At the PET-OMAD-S (machine-learned potential) level, InGa$_2$AlP$_4$ (Pm) shows a mean atomic volume of 21.5 Å^3/atom.
At the HSE06@PBE level, Al2CS (R3m) shows a computed E$_g$ of 1.81 eV.
According to MACE-MPA-0 (machine-learned potential), ordered Sr$_{0.875}$Ca$_{0.125}$ (Fm$\bar{3}$m) has a G$_{VRH}$ of 6.93 GPa, a modulus of elasticity (Hill average) of 17.73 GPa, a second-order elastic constant C$_{11}$ of 18.24 GPa, a second-order elastic constant C$_{12}$ of 10.96 GPa, a second-order elastic constant C$_{44}$ of 10.64 GPa and a max. Γ phonon freq. (computed cell) of 109.7 cm-1.
According to r2SCAN+D3(BJ), a Zn substitutional on Ga in GaP (I$\bar{4}$m2) (under +1.5% of biaxial strain in the (001) plane, 12.5% Zn) has a computed maximum bandgap in the neighbourhood of the Fermi energy of 1.549 eV and a computed E$_{gap}$ (HOMO-LUMO) of 0.000 eV. In the lab, undoped GaP (cubic, F-43m) shows a band gap of 2.26 eV (300 K).
At the DFT-PBEsol level, the (1 1 0) facet of ordered Hf$_{0.8}$Zr$_{0.2}$C (C2/m) (9.3 Å film) shows a vacuum work function of 3.68 eV.
According to revPBE, a (10-10) film of TaN (about 8 Å thick, with W for the outermost Ta) has an electronic DOS in a window of about ±0.2 eV centered on the Fermi energy of 0.753 states/eV per atom.
At the DFT-PBEsol level, Sn$_2$SiGe$_3$N$_8$ (Pm) shows an ε$_s$ of 12.8.
According to DFT-r2SCAN, the (1 1 0) facet of Si$_2$N$_2$O (Cmc2$_1$) (18.8 Å film) has a CBM depth below vacuum of 2.57 eV.